Computed values

HSE06 hybrid DFT gives interstitial H near the interface of amorphous ZrO2 on amorphous Al2O3 (0.3 Å into the amorphous Al2O3 from interface 2, bonded to 1 O at charge +1, bonded to 2 Zr at charge -1) (remark: one site in one model; a metastable level; the H stays a proton, with its electrons on the stack's own atoms; its depth differs with its charge; this method missed its lab check; includes rebonding) a vertical transition level relative to the a-ZrO$_{2}$ valence band maximum, q = 0 → +1 of 3.38 eV, a structural relaxation energy after vertical charging, q = 0 to q = +1 of 1.43 eV and a 1D configuration coordinate offset ΔQ, charge states +1/0 of 12.4 amu^½ Å.